Calculated properties

Within RPBE//rev-vdW-DF2, CH3CH2CH2 adsorbed on Si-terminated TiSi(210) (axes b < c < a) (remark: the same calculation in rev-vdW-DF2 missed its lab check) is found to have a formation energy referenced to gas-phase CH4 and H2 of 2.74 eV. Lu-doped rutile TiO2 with 1 Lu replacing Ti and 1 interstitial H per 8 formula units (lowest-energy config. found, stress σ = 0, s.g. P1) was studied in r2SCAN+rVV10 (remark: not checked against measurements), where its average Ti bond length equals 1.942 Å, its minimum Ti bond distance d_min equals 1.838 Å, its effective coordination number (ECN) of titanium equals 5.5, its maximum displacement of titanium atoms from their ideal sites equals 0.23 Å, its average Lu bond length equals 2.152 Å and its minimum Lu bond distance d_min equals 2.126 Å. Within r2SCAN+rVV10, wurtzite Al0.75Sc0.25N with Ga on 16.7% of the cation sites ((0001) film at -3% biaxial strain, one quasi-random Al28Sc12Ga8N48 cell, lowest unconstrained path found for polarization reversal in 48 formula units) is found to have a transition-state volume per cation of 22.30 Å^3, a c/a ratio at the saddle point of 1.678 and a computed band-gap energy (at the transition state) of 3.61 eV. Within RPBE ΔSCF on r2SCAN+rVV10 geometries, a surface Si atom (bonded to 2 Si and 3 Ti, and to O of the adsorbate; 0.1 Å below the adsorbate-free surface's top heavy atom) beside reacted H2O2 (split into OH (on Ti) and OH (on Si and Ti)) on bare C54-TiSi2(001) (coverage 0.64 per nm²) (remark: its lab check passed, but had no case like this; the thin slab distorts; the surface is metastable, as it has a lower form; other products may be lower) is found to have a Si 2p3/2 BE (vs. EF, one-point calibration to experiment) of 100.01 eV and a XPS chemical shift of Si 2p3/2 from the substrate component of 0.94 eV. Within rev-vdW-DF2, a stack of α-In2Se3-type In2S3 (fourfold side down), α-In2Se3-type In2S3 (fourfold side up) and α-In2Se3-type In2S3 (fourfold side up) (bottom to top) in AbBcA BaCcB CbAaC stacking (bottom-up stacking notation, uppercase anions) (remark: not checked against measurements; rough, as the gap is nearly or fully closed) is found to have an interlayer spacing between layers 1 and 2 from the bottom (nearest atomic planes) of 2.871 Å and an interlayer spacing between layers 2 and 3 from the bottom (nearest atomic planes) of 2.969 Å. Within r2SCAN+rVV10, a wurtzite Al0.67Sc0.33N(0001) thin-film capacitor with its top and bottom Pt(111) electrodes shorted together (8 cation planes thick, ordered alloy with zigzag chains of the rarer cation, fcc Pt strained to fit the film, abrupt single-domain model, with 1/3 H added for each outermost cation at its top interface, polarized toward the top interface, at the interface that the polarization points toward) (remark: not checked against measurements) is found to have a surface density of contacts between the film's Sc and the electrode's Pt of 10.9 per nm², a minimum distance between Sc in the film and Pt in the electrode of 2.85 Å and a mean interfacial bond length between film Sc and electrode Pt of 2.98 Å. Within CCSD(T)//ωB97X-D3(BJ), the gas-phase dissociation HfCl2(OEt) → HfCl(OEt) + Cl (remark: not checked against measurements; the spin-orbit correction may lower a closed shell slightly too much) is found to have a dissociation energy at 0 K of 4.98 eV. Within r2SCAN+rVV10//rev-vdW-DF2, adsorbed Ir(CH2CHCH2)(CO)3 on Ir(111) (remark: the same calculation in rev-vdW-DF2 missed its lab check on binding energies; a bond is so stretched that an adsorbate may be little more than its pieces; a ligand is bound by another atom than usual; some starts fell apart, so it may be short-lived) is found to have a Gibbs free energy change on adsorption (harmonic) at 200 °C and 10 Pa of -2.97 eV, a Gibbs free energy change on adsorption (harmonic) at 300 °C and 10 Pa of -2.64 eV and a Gibbs free energy change on adsorption (harmonic) at 400 °C and 10 Pa of -2.31 eV. Within LAK on r2SCAN geometries, an O atom (bonded to 1 In, 1 Ga and 1 Zn; 3.17 Å from the defect) at interstitial H (charge -1; as H on metal; nearest metals Ga at 1.5 Å, Ga at 2.8 Å, Zn at 3.0 Å, Ga at 3.1 Å and Zn at 3.7 Å) in amorphous InGaZnO4 of low density (5.24 g/cm³) (remark: such values missed their lab check; a learned potential made the glass; usually not the lowest form at this charge) is found to have a ¹⁷O QCC (C_Q) of 4.02 MHz. titanium(III) nitride [Fm-3m] (under isotropic tensile stress) was studied in r2SCAN (remark: run without spin, though a magnetic state lies lower at the highest stress; past the first instability in r2SCAN), where its strain energy at 18% mean linear strain equals 1496.7 meV per atom, its strain energy at 20% mean linear strain equals 1749.2 meV per atom and its strain energy at 22% mean linear strain equals 2005.6 meV per atom. O vacancy near the amorphous HfO2/amorphous InGa3Zn2O8 interface (a-InGa3Zn2O8 side of interface 2, d = 0.7 Å) was studied in HSE06 (remark: one site in one model; one charge is only metastable; the glass itself may hold the carrier; a lower structure may be missing; this method missed its lab check), where its thermodynamic charge-state transition energy (+2/0) measured from the valence band top of amorphous InGa3Zn2O8 equals 3.26 eV. Within r2SCAN with semicore states, an O atom (bonded to 3 In at 2.05 to 2.07 Å) in amorphous In-Ga-Zn oxide (In:Ga:Zn = 10:1:1) (defect-free, quenched sample 3) (remark: such values missed their lab check; a learned potential made the glass) is found to have a ¹⁷O QCC (C_Q) of 5.66 MHz. One Kr atom in non-crystalline Al2O3 (at the saddle point of the hop through one cell's limiting aperture, centered 1.73 Å from the closest atom of the undeformed glass, nearest contact Kr–O 2.57 Å) was studied in r2SCAN+rVV10 (remark: a learned potential made the glass; bonds of the glass change; the gas only turns or shifts at the saddle; one of the path's saddles is unconfirmed, so the barrier may be too low; a lower path may be missing), where its highest harmonic frequency of the guest (host atoms fixed) equals 210 1/cm and its ω_harm of the guest (2nd highest mode, fixed host) equals 130 1/cm. In–As bond cleavage in InCl2(H2O)-AsH2 (a cluster model of InAs) by OH⁻ in aqueous solution (3 more waters included explicitly, 1 mol dm⁻³ etchant, proceeds by hydrolysis) was studied in r2SCAN-D4/SMD//B3LYP-D4 (remark: this method missed its lab check; the change with temperature is unreliable; the metal has fewer neighbors than in many solids, so may react far more easily than its film; the metal may hold too few waters; ωB97M-V's barriers on metals are below measured ones), where its log10 of the per-bond transition state theory rate in s⁻¹ at 80 °C in 1 M etchant equals -2.0. Within RPBE on rescaled rev-vdW-DF2 geometries, substitutional Cu at a lattice site 4.5 Å below the stepped Rh(211) surface (remark: the same calculation in rev-vdW-DF2 missed its lab check on pure metals) is found to have a ΔE_sub (Cu from Cu(s), Rh to Rh(s)) of 0.37 eV. the gas-phase reaction CH3C(O)NCH2 → CH2NCO + CH3 was studied in PBE0-D3(BJ), where its reaction enthalpy at 298 K equals 269.7 kJ/mol and its ΔrS(298 K, 1 bar) equals 159 J/(mol K). An O atom (of a hydroxyl; neighbours Ga at 1.96 Å (which has 4 O), Zn at 1.99 Å (4 O), Zn at 2.14 Å (4 O); H at 1.017 Å; 1.02 Å from the defect) at interstitial H (charge -1; as a hydroxyl; nearest metals Ga at 2.4 Å, Zn at 2.5 Å, Zn at 2.5 Å, Zn at 2.7 Å and Ga at 2.7 Å) in amorphous mixed oxide of indium, gallium and zinc in the atomic proportions 1:3:2 was studied in r2SCAN (remark: not checked against measurements; a learned potential made the glass; metals trap two of the electrons, and in HSE06 such forms are almost never as stable as charge +1; includes a lasting rearrangement of the glass; without the cell's charged background, about 0.2 eV higher per unit of positive charge; with the core hole its sign may differ), where its O 1s BE shift (initial state only) vs. mean O BE of the defect-free film equals 1.23 eV and its defect-induced initial-state shift in the O 1s binding energy of the same atom equals 1.73 eV. the cleavage of the In–O bond by H3PO4 in water for the In(OH)F(H2O)-OIn(OH)2(H2O) cluster model of In2O3 (3 additional explicit water molecules, 1 M etchant, pathway in which the metal first binds the incoming group) was studied in ωB97M-V/C-PCM//B3LYP-D4 (remark: this method missed its lab check; includes the metal's uptake of water; the metal may hold too few waters; forms with a further bridge, which can be much lower, were left out), where its Gibbs free energy of association of the separated reactants into the reactant complex at 25 °C equals -83.0 kJ/mol, its ΔG‡(TS1) vs. separated reactants (In–O formation, 25 °C) equals -78.2 kJ/mol, its ΔG of the intermediate vs. separated reactants (bond intact, new ligand other than H2O on the metal, 25 °C) equals -139.1 kJ/mol, its Gibbs energy of the In–O cleavage transition state (TS2) at 25 °C measured from the reactants at infinite separation equals -87.0 kJ/mol and its Gibbs energy ΔG of the post-reactive complex relative to the reactants at infinite separation (25 °C) equals -81.4 kJ/mol. Within r2SCAN, an extra O atom in amorphous Ti37Al27C36 (mean over cells, at the highest saddle of the easiest endless path) (remark: a learned potential made the glass) is found to have a distance from O to the nearest host atom of 1.77 Å and a coordination number of O of 3.3. Within RPBE on rescaled r2SCAN geometries, an unsupported nanowire of diameter 0.57 nm with its axis along [100], made of gold [Fm-3m] (6 atoms per unit cell) (remark: partly reconstructed from the ideal cut) is found to have a g(EF), electronic density of states per atom at the Fermi level of 0.223 states/(eV atom). An unsupported nanowire of diameter 1.56 nm with its axis along [111], made of ruthenium monoaluminide [Pm-3m] (74-atom Al37Ru37 repeat unit, axial transport at 300 K) was studied in PBEsol on rescaled r2SCAN geometries (remark: not checked against measurements; functionals differ widely on its moments; the k-mesh may miscount a channel), where its ballistic Landauer conductance at μ − EF = -0.2 eV equals 17.2 G₀, its ballistic Landauer conductance at μ − EF = -0.1 eV equals 13.9 G₀, its ballistic Landauer conductance at μ − EF = +0.1 eV equals 12.3 G₀ and its ballistic Landauer conductance at μ − EF = +0.2 eV equals 10.8 G₀. Within rev-vdW-DF2//r2SCAN+rVV10, the reaction Ru(EtCp)2 → C14H17Ru* + H* (by C-H scission; Ru(EtCp)2 = bis(ethylcyclopentadienyl)ruthenium) at a full inhibitor layer of acetylacetone (enol) (bound by Hacac → C5H7O2* + ½ H2; 3.3 per nm²) on bare Mo(110) slab (cell footprint 1.54 nm²) (remark: not checked against measurements) is found to have an ETS relative to the separated reactants of 2.15 eV, an activation energy Ea referenced to the adsorbed state of 2.72 eV, a change in transition-state energy on inhibition, inhibited minus uninhibited, most favourable site on each surface of 4.84 eV and a final-state energy with products adsorbed, relative to reactants at infinite separation of 1.38 eV. Co2HfSi2 [I4/mmm] was studied in RPBE, where its lattice parameter along the a axis equals 3.7563 Å and its unit-cell parameter c equals 9.6753 Å. Within HISS, Ge on Ga's site next to interstitial H in wurtzite GaN [P63mc] (net spin 1 μB at charge +1 and 0 μB at charge 0, in a metastable form at charge +1) (remark: one charge is never the lowest (negative U); the pair isn't bound at some charges; this method missed its lab check) is found to have a (+/0) level relative to the valence band maximum of 1.67 eV and a (+/0) level's depth below the conduction band minimum of 2.39 eV.